| Formula | Case | Theory | Remark | Log10 of the prefactor in s⁻¹ (including the zero-point term, 25 °C) | Log10 of the prefactor in s⁻¹ (including the zero-point term, 400 °C) | Log10 of the prefactor in s⁻¹ (including the zero-point term, 900 °C) |
|---|---|---|---|---|---|---|
| amorphous Y2Si2O7 | reaction Y-O + NH3 → Y-NH2 + H-O of one molecule with one Y-O bond, at one 2.3 Å bond picked as typical, with the attacked Y bonded to 7 O, and the leaving O to 1 Si and 3 Y at angles of 98°, 105° and 129° to the bond | transition-state theory on r2SCAN+rVV10 | not checked against measurements; a learned potential made the glass; other bonds change too; the attacked bond doesn't fully break; no tunnelling or back reaction | 13.8 | 13.2 | 13.1 |